Calculated properties

amorphous ternary In-Zn-O oxide, In:Zn = 1:3 by atom count | DFT (r2SCAN) (remark: a learned potential made the glass) | fraction of In with CN = 4: 4 % | fraction of In with CN = 5: 50 % | fraction of In with CN = 6: 46 %
amorphous ternary In-Mg-O oxide, In:Mg = 5:1 by atom count | DFT (r2SCAN) (remark: a learned potential made the glass; not checked against measurements) | fraction of In with CN = 4: 3 % | fraction of In with CN = 5: 41 % | fraction of In with CN = 6: 56 % | fraction of In with CN = 7: 1 %
amorphous In-Ga-Sn-Zn oxide (In:Ga:Sn:Zn = 2:1:1:2) | DFT (r2SCAN) (remark: a learned potential made the glass; not checked against measurements) | fraction of In with CN = 4: 2 % | fraction of In with CN = 5: 34 % | fraction of In with CN = 6: 58 % | fraction of In with CN = 7: 6 %